Simulation summary

Formula	Symmetry	System	Theory	Remark	Result
Ta8Sn	I4/mmm	(100) surface, 4.9 Å film	HSE06	-	average DOS within approximately ±0.2 eV of the Fermi level 0.518 states/eV per atom
CaAuZn2	Cmcm	-	BEEF-vdW	-	average DOS within approximately ±0.2 eV of the Fermi level 0.553 states/eV per atom
La3B2N4	-	thin (100)-oriented layer, thickness of about 7 Å, with substitution of the outermost La by Y	PBEsol	-	average DOS within approximately ±0.2 eV of the Fermi level 0.337 states/eV per atom
Pt2Ni	I4/mmm	(001) surface, 11.0 Å film	PBEsol	-	average DOS within approximately ±0.2 eV of the Fermi level 1.422 states/eV per atom; spin polarization ratio near the Fermi energy -40.00 %; maximum atom-resolved spin moment 0.841 μ_B; orbital moment m_orb of the most strongly magnetic element 0.024 μ_B
Ca2Mg2Cu	-	thin (11-20)-oriented layer, thickness: approx. 8 Å, indexing: ordered cell, substitution: Ba for outermost Ca	PBEsol	doubtful	average DOS within approximately ±0.2 eV of the Fermi level 0.821 states/eV per atom
Au6Ag2Zn3	C2/m	(100)-oriented surface, d_slab = 4.6 Å	HSE06	-	average DOS within approximately ±0.2 eV of the Fermi level 0.217 states/eV per atom
ScAuIn	-	thin (11-20)-oriented layer, thickness of about 9 Å, with substitution of the outermost In by Ga	OFR2	-	average DOS within approximately ±0.2 eV of the Fermi level 0.963 states/eV per atom
La6CuSe5	C2/m	(010)-oriented surface, d_slab = 6.4 Å	HSEsol	-	average DOS within approximately ±0.2 eV of the Fermi level 0.507 states/eV per atom
PtSeTe	P21/m	(010)-oriented surface, d_slab = 9.8 Å	PBEsol	doubtful	average DOS within approximately ±0.2 eV of the Fermi level 0.403 states/eV per atom
Nb6Mo	C2/m	(100) surface, 10.2 Å film	PBEsol	-	average DOS within approximately ±0.2 eV of the Fermi level 1.226 states/eV per atom
AgCu5	Cmmm	(010)-oriented surface, d_slab = 16.4 Å	LDA	doubtful	average DOS within approximately ±0.2 eV of the Fermi level 0.373 states/eV per atom
PtPd2Te3Se3	R3	nanosheet, 3L	LDA	-	average DOS within approximately ±0.2 eV of the Fermi level 0.380 states/eV per atom